Calculated properties

r2SCAN predicts that a dilute As solute in Hf4SiC2 (Cmcm) has a heat of solution of As of -2.07 eV, a heat of solution of As at saturation of -0.06 eV and a change of volume by one atom of As of 0.8 Å³.